Simulation summary

Calculations on N(O)-S(O) in beta-gallium oxide (C2/m) (charge 0, spin 1/2, on the O site with 3 Ga at a mean 1.91 Å and the O site with 3 Ga at a mean 1.87 Å, about C1 symmetry, nucleus: N with 3 Ga at 1.86 to 1.94 Å, part of the defect and with the most spin) with PBEsol on HSE06 geometries (remark: this charge is never the stable one) yield an isotropic part of the nitrogen-14 hyperfine tensor of 24.5 MHz, a ¹⁴N dipolar HFCC A_dip (A∥ = A_iso + 2A_dip) of 36.1 MHz, a ¹⁴N nuclear quadrupole coupling constant of 3.28 MHz and an atomic spin population (Voronoi partitioning) of 0.768 electrons.
Calculations on the recoil ejection of HfF from the surface of fluorinated monoclinic HfO2(001), with 7.6 bridging F per nm², then modified (added HF: 0.9 per nm²) (kick along the outward normal to the group HfF as a whole, which has 4 Hf-O and 2 Hf-F bonds to the surface and whose Hf lies 1.74 Å below the highest atom, 1.06 nm² cell at 0 K, one trajectory after a recoil of 14.12 eV, the departing fragment being the kicked atoms with any ligands that hung on them, less any that have broken away) with r²SCAN molecular dynamics (remark: may be off, as the trajectory didn't conserve energy well) yield a Δz(t = 155.8 fs) of the outgoing fragment of 3.51 Å, a Δz(t = 193.3 fs) of the outgoing fragment of 4.02 Å, a Δz(t = 226.3 fs) of the outgoing fragment of 4.50 Å, a Δz(t = 259.3 fs) of the outgoing fragment of 5.01 Å, a Δz(t = 295.3 fs) of the outgoing fragment of 5.52 Å and a Δz(t = 337.29 fs) of the outgoing fragment of 6.00 Å.
Calculations on ReCl5 + SiH2Cl2 → ReHCl4 + SiHCl3 (gas-phase ligand exchange) with PBE0-D3(BJ)//ωB97X-D3(BJ) (remark: not checked against measurements; strong spin-orbit coupling is left out) yield an enthalpy of reaction at 298 K of -31.3 kJ/mol.
Calculations on P(Te)-H(i) in zinc telluride (ZnTe) (charge 0, C3v symmetry, atom: the defect's H, with 1 P as neighbours) with r²SCAN (remark: the defect has a further local mode, which wasn't calculated) yield an on-site IFC along the stiffest principal axis (rest of the lattice fixed) of 17.9 eV/Å², an on-site IFC (intermediate axis, other atoms fixed) of 0.96 eV/Å², an on-site force constant along the softest direction (all other atoms fixed) of 0.95 eV/Å² and a H − D isotopic difference in harmonic zero-point vibrational energy (ZPVE) of 57 meV.
Calculations on a C atom (in C8H17CoN2; bonded to 3 H and C; C-C 1.52 Å; one of 4 alike) of the adsorbed product of the step O-H* + Co(iPr-amd)2 → O-Co(iPr-amd)* + HiPr-amd (iPr-amd = N,N'-diisopropylacetamidinato) on (101)-oriented α-cristobalite SiO2 with a single-silanol surface concentration of 4.9 × 10¹⁴ cm⁻² (adsorbate coverage of 0.61 per nm²) with r²SCAN ΔSCF on r²SCAN+rVV10 geometries (remark: its lab check passed, but had no case like this; the product may have lower forms) yield a C 1s BE (vs. E_vac of the adsorbate-free surface, one-point calibration to experiment) of 290.08 eV.
With r²SCAN, we obtain for N_O with added H near the a-HfO2/a-In3GaZn2O8 interface (d_int = 0.5 Å (in a-In3GaZn2O8, from interface #1)) (remark: one site in one model; the passivant doesn't stay bonded at the defect; not checked against measurements) a binding energy of H relative to a free H atom (positive if bound), charge state +1 before and after binding of 4.03 eV.
With PBEsol at r²SCAN's lattice, we obtain for Ga on As's site next to N on As's site in zinc-blende GaAs (F-43m) (charge -2, Cs symmetry, local vibrational mode: the highest of 3) an ω_harm (64-site cell, 1 k-point) of 475 cm⁻¹.
With PBEsol on r²SCAN geometries, we obtain for rhenium in place of an tantalum atom in amorphous TaC (average over sites) (remark: not checked against measurements; a learned potential made the glass; the electronic state varies in some hops; sites were chosen for an easy hop of the host's atom) an Em (hop into adjacent Ta vacancy) of 1.54 eV and a ΔQ relative to Ta self-diffusion (ΔEm − Eb, vacancy mechanism, Eb > 0 for attraction) of 0.25 eV.
With dielectric-dependent r²SCAN hybrid on r²SCAN geometries, we obtain for Si_Sb at the Al core of the 30° Shockley partial dislocation in aluminum antimonide (AlSb) (F-43m) (Burgers vector 1/6⟨112⟩, line along ⟨110⟩, glide plane (111), core structure: glide set, with its core atoms paired along the line, one defect per 17.5 Å of line) (remark: the same calculation in r2SCAN missed its lab check in Si; only the best place tried, as it's hardly bound or is repelled; includes the potential of a charged line, which depends on the cell) a defect–dislocation interaction energy at defect charge q = -1, with attraction counted as positive of -0.05 eV.
With a mean-field microkinetic model on rev-vdW-DF2 (worse than guessing on published processes), we obtain for thermal atomic layer deposition of MoSi2 from Mo(PF3)6 followed by SiH3Cl on the Mo/Si-terminated (110) surface of tetragonal MoSi2 (doses: 10 Pa for 2 s then 100 Pa for 10 s, with 5 s purges) (remark: this model missed its lab check; no growth of MoSi2; that may be false, as this functional puts deposition too far uphill) a net growth per cycle (GPC) of Mo at 400 °C of 0.00 atoms/nm² and a net growth per cycle (GPC) of Si at 400 °C of 0.00 atoms/nm².
With DD-r²SCAN, we obtain for F(O)-Ge(Al) in α-alumina (R-3c) (global-minimum configuration found for each charge state) (remark: not checked against measurements) a lowest eigenvalue of the elastic dipole tensor in charge state 0 (positive for lattice expansion) of 13.9 eV, a median of the three elastic dipole tensor eigenvalues for the defect with charge 0 (positive when the crystal tends to expand) of 20.1 eV and a P1 in the 0 charge state (elastic dipole principal values ordered P1 ≥ P2 ≥ P3, positive for dilatation of the crystal) of 24.4 eV.
With PBEsol on HSE06+D3(BJ) geometries, we obtain for S on O's site (charge +2; 0.6 Å into the amorphous Al2O3 from the interface; nearest its centre are S at 0.0 Å, S at 2.0 Å and Al at 2.4 Å) in a stack of a-Al2O3/1L-MoS2 heterostructure (remark: atoms' shifts narrowly missed their lab check; one small model of the interface; includes a wider rearrangement of the stack; atoms move off their sites) an initial-state S 2p BE with the defect minus that without it, for one atom 2.0 Å from the defect center of 2.17 eV, an initial-state Al 2p BE with the defect minus that without it, for one atom 2.4 Å from the defect center of 1.31 eV, an initial-state Al 2p BE with the defect minus that without it, for one atom 2.9 Å from the defect center of 1.07 eV, a defect-induced chemical shift of the oxygen 1s binding energy (initial state, one atom, 3rd highest value among 3 environments at 3.1 Å from the defect centre) of 0.54 eV, a change in O 1s binding energy on introducing the defect (initial-state model, single-atom value, 2nd highest among 3 kinds of site 3.1 Å from the defect centre) of 1.03 eV and a defect-induced initial-state O 1s binding-energy shift for one atom 3.1 Å from the defect center (highest value among 3 site types at that distance) of 1.53 eV.
Calculations on CO2 on the (211) surface of iridium precovered with 9.1 oxygen atoms per nm² (cell cross-section 1.09 nm^2) with optB88-vdW//rev-vdW-DF2 (remark: the same calculation in rev-vdW-DF2 missed its lab check on clean surfaces; the layer has a lower arrangement that the search missed; the search may have missed a lower arrangement of the layer) yield an energy of adsorption (negative = exothermic) of -0.30 eV.
With r²SCAN with semicore states, we obtain for an O atom (bonded to 1 In and 2 Ga at 1.82 to 2.11 Å) in amorphous In-Ga-Zn oxide (In:Ga:Zn = 1:4:1) (defect-free, quenched sample 5) (remark: such values missed their lab check; a learned potential made the glass) a ¹⁷O C_Q of 4.83 MHz.
With r²SCAN+rVV10, we obtain for wurtzite ZnO with Ca on 25% of the cation sites ((0001) film at +3% biaxial strain, one quasi-random Zn36Ca12O48 cell, single domain) (remark: this method missed its lab check) an effective piezoelectric coefficient d33,f of a clamped film along the film normal of 18.06 pm/V.
With LDA on r²SCAN+rVV10 geometries, we obtain for a wurtzite-structured Zn0.67Mg0.33O(0001) thin film with tungsten-terminated WN(0001) top and bottom electrodes shorted together (8 cation monolayers, ordered supercell with zigzag chains of the less abundant cation, NiAs-type WN strained to match the film in-plane, single-domain) (remark: the same calculation in r2SCAN+rVV10 missed its lab check; an interface reacted; carriers spilled into the film in r2SCAN+rVV10, so barriers and fields reflect a pinned band edge, not the interface; includes any change in the interface's bonding) an n-type SBH difference between polarization states (away from minus toward the electrode) of 0.15 eV.
With optB86b-vdW, we obtain for a bilayer of WSiGeN4 (N-Si-N-W-N-Ge-N from the bottom) on MoSi2N4 sliding from AbBcBbA BaAcAaB to AbBcBbA CbBaBbC stacking (stacking listed bottom to top, anions in uppercase, layers strained to a common in-plane lattice constant) (remark: not checked against measurements; this method probably binds layers somewhat too strongly) an interlayer binding energy (in AbBcBbA BaAcAaB stacking) of 29.91 meV/Å², a sliding barrier (out of AbBcBbA BaAcAaB stacking) of 43.40 meV per unit cell, a sliding barrier per area (out of AbBcBbA BaAcAaB stacking) of 5.840 meV/Å² and a sliding barrier (out of AbBcBbA CbBaBbC stacking) of 0.56 meV per unit cell.
Calculations on Pt on Al's site in Ga3AlP4 (P-43m) (an ordered alloy, with the pure elements as reservoirs) with HSE (remark: a hybrid suits this metal reservoir poorly; not checked against measurements) yield a formation energy at the VBM for charge state +1 of 1.66 eV, a formation energy at the VBM for charge state -2 of 5.00 eV and a formation energy at the VBM for charge state -3 of 7.21 eV.
With HSE06 on r²SCAN geometries, we obtain for an O atom (neighbours Ga at 1.83 Å (which has 4 O), Ga at 1.97 Å (4 O), Zn at 2.01 Å (4 O); H at 2.08 Å; 2.08 Å from the defect) at interstitial H (charge 0; as unbonded H; nearest metals Zn at 2.4 Å, Ga at 2.6 Å, Ga at 2.7 Å, Ga at 2.7 Å and Ga at 2.8 Å) in a-Ga-Zn-O (cation ratio Ga:Zn = 5:1) (remark: a learned potential made the glass; this form is never the stable one in HSE06) a site-projected s spin magnetisation (PAW sphere) of 0.008 electrons and a spin-up minus spin-down p occupancy of the atom's PAW sphere of 0.094 electrons.
Calculations on vanadium in place of an tungsten atom in amorphous W50Si20N30 (average over sites) with PBEsol on r²SCAN geometries (remark: not checked against measurements; a learned potential made the glass; sites were chosen for an easy hop of the host's atom) yield an impurity–vacancy binding energy with a neighboring V_W (positive values mean attraction) of 0.02 eV and a ΔQ relative to W self-diffusion (ΔEm − Eb, vacancy mechanism, Eb > 0 for attraction) of -0.13 eV.
Calculations on an ordered monolayer of the thiol C6HF5S (R-SH → RS* + H*, R = pentafluorophenyl, H* on a surface anion) on uncoated rutile-phase TiO2(110) (2.61 molecules/nm², 1 per cell) with rev-vdW-DF2 (remark: this kind of calculation missed its lab check; sensitive to the slab's thickness; such changes were mostly too negative) yield a vacuum level shift ΔE_vac on coating, excluding band bending of 0.41 eV.
Calculations on the gas-phase ion-pair formation e⁻ + WOCl4(py) → WOCl3(py)⁺ + Cl⁻ + e⁻ (py: pyridine) with B2GP-PLYP-D3(BJ)//ωB97X-D3(BJ) (remark: not checked against measurements) yield a thermodynamic threshold energy at 0 K of 6.30 eV.
Calculations on a freestanding NW (wire axis ∥ [001], D = 0.74 nm) of Cu3Al (Pmmn) (16-atom periodic unit of composition Al4Cu12, a shorter than b) with RPBE on rescaled r²SCAN geometries yield a DOS at EF of 0.401 states/(eV atom).
Calculations on O(N)-Ti(Al) in aluminum nitride (AlN) (charge 0, spin 1, about Cs symmetry, nucleus: O with 3 Al at 1.86 to 1.89 Å and 1 Ti at 2.16 Å, part of the defect, 2.16 Å from the atom with the most spin) with DD-PBE0 on HSE06 geometries yield an isotropic ¹⁷O HFCC of 0.67 MHz, a ¹⁷O anisotropic hfi parameter (A∥ − a)/2 of 1.71 MHz, a CQ(¹⁷O) of 1.76 MHz and an atomic spin population (Voronoi partitioning) of 0.075 electrons.
With rev-vdW-DF2//r²SCAN+rVV10, we obtain for the etch step *InF + HF(g) → *InF-F + H (on 1 P), where F is shared with In (HF splitting its H-F bond; once the site has reacted with 1 HF) on clean InP(110) surface (1.47 nm^2 surface supercell) (remark: not checked against measurements) an adsorption energy before reaction (negative if bound) of -1.06 eV and a product energy with respect to the separated reactants of -0.67 eV.
With r²SCAN ΔSCF on HSE06 geometries, we obtain for a Si atom (bonded to 1 B at 2.08 Å and 3 Si at 2.38 to 2.46 Å; bonded to the added B; 1.6 Å into the Si from the Si/SiO2 interface at the channel's lower face) at a Si dangling bond (backed by two Si and one O) with B in place of the Si (charge 0; 1.0 Å into the Si from the Si/SiO2 interface at the channel's lower face) in a stack of Si(001) channel with La-doped HfO2/SiO2 as gate dielectric (remark: atoms' shifts narrowly missed their lab check; one small model of the interface; the frozen core made Si's shifts 12% too large in test molecules) a Si 2p chemical shift relative to the same atom in the absence of the defect of -0.05 eV.
With PBEsol ΔSCF on r²SCAN+rVV10 geometries, we obtain for a C atom (in C4H10AlO; bonded to 3 H and C; one of 2 alike) of the adsorbed product of the step Si-H* + AlMe2(OiPr) → Si-AlMe(OiPr)* + CH4 on Si0.5Ge0.5(100)-(2×1), with one H on each dimer atom (coverage 0.82 per nm²) (remark: its lab check passed, but had no case like this; one random arrangement of the alloy; the product may have lower forms) a C 1s BE (vs. E_vac of the adsorbate-free surface, one-point calibration to experiment) of 289.28 eV.
Calculations on the F-43m AlAs host with zinc incorporated at 1.56% of the aluminum lattice positions (3.4×10²⁰ cm⁻³) (regularly spaced neutral dopants, constrained to the pristine r2SCAN cell, no SO coupling) with TASK on r²SCAN geometries (remark: not checked against measurements) yield a zone-folding-corrected Fermi velocity ratio vF(doped)/vF(undoped band) of 0.91, a spectral weight of the unfolded band at the Fermi surface of 79 %, a Zn character of the band at the Fermi surface of 3.7 % and a percentage contribution of the replaced atom to the undoped band at the Fermi level of 0.2 %.
Calculations on Li(Zn)-N(O) in IGZO (InGaZnO4) (P2/m) (cations ordered, O site, first shell of 2 Ga + 2 Zn with mean distance 1.99 Å, m_tot = 1 μB at q = +3 and 2 μB at q = +2, metastable (not lowest-energy) state at q = +2) with HISS (remark: one charge is never the lowest (negative U); from an extrapolated curve; such values missed their lab check) yield an E_rel (q = +2, from the q = +3 geometry) of 1.47 eV and an electron–phonon coupling strength (Huang–Rhys factor) in charge state +2, from the geometry of charge state +3 of 48.
With ωB97M-V/SMD//B3LYP-D4, we obtain for Hf–N bond cleavage in Hf(OH)3-NHHf(OH)3 (a cluster model of an oxidized hafnium nitride surface) by H3PO4 in aqueous solution (with 3 more explicit water molecules and 1 mol dm⁻³ etchant, entering group attaches to the metal first, not the most favourable route found) (remark: this method missed its lab check; the metal has fewer neighbors than in many solids, so may react far more easily than its film; the metal may hold too few waters; ωB97M-V's barriers on metals are below measured ones; forms with a further bridge, which can be much lower, were left out) an overall free-energy barrier ΔG‡ (25 °C, largest climb from the reactants or any earlier minimum) of 77.5 kJ/mol.
Calculations on an isolated Re adatom on clean wurtzite ZnO(10-10) (not reacted with the substrate) with HSE06+D3(BJ)//r²SCAN+rVV10 (remark: the same calculation in r2SCAN+rVV10 missed its lab check; rests on an intact structure that is metastable against reacting with the surface) yield a −E_ads, relative to the free atom (positive for stable adsorption) of 1.97 eV.
Calculations on Ge(Ga)-Li(Ga) in gallium nitride (GaN) (net magnetization 2 μB (q = +1), 1 μB (q = 0)) with HISS (remark: from an extrapolated curve; such barriers missed their lab check, and real ones can be far lower) yield a height of the crossing point above the initial-state minimum in the configuration coordinate diagram, electron capture at q = +1 of 1.54 eV.